Computed values

When near-interface V_O in a HfO₂/SiO₂/Si(001) heterostructure (0.3 Å into the Si from interface 1, the upper (001) face of Si against SiO2, total charge 0, reaction: among the atoms of Si-Si + HCl, a step that breaks Si-Si, Hf-Cl and O-H and forms Si-H, Si-Cl and Si-H) is calculated with HSE06 + transition-state theory with a kT/h prefactor (remark: one path at one site in one model; a more direct path may be much lower; an end point may not be fully relaxed; more than one step, with one saddle converged; not checked against measurements), the log10 of the zero-point-corrected forward rate per second (at 125 °C) is -10.2 and the log10 of the zero-point-corrected forward rate per second (at 400 °C) is -0.5. We ran RPBE + transition-state theory with a kT/h prefactor on Si dangling bond (Ge, O, Si back bonds) near the interface in HfO₂/SiO₂/Si₀.₇₅Ge₀.₂₅(001) strained to match Si (0.6 Å into the Si0.75Ge0.25 from interface 1, the upper (001) face of Si0.75Ge0.25 against SiO2, total charge 0, reaction: Si• + H2S → Si-SH + H) (remark: one path at one site in one model; the released atom ends up bonded, not free; more than one step, with one saddle converged; not checked against measurements) and found that its log10 of the zero-point-corrected forward rate per second (at 125 °C) is 10.7, its log10 of the zero-point-corrected forward rate per second (at 400 °C) is 11.9, its log10 of the zero-point-corrected reverse rate per second (at 125 °C) is 8.7 and its log10 of the zero-point-corrected reverse rate per second (at 400 °C) is 10.6.